Computed values

Pb3ZrTi2O9 (#65), at p = 2.5 GPa | r2SCAN meta-GGA | longest distance from Pb to its first shell of neighbours: 3.018 Å | change in volume: -1.420 %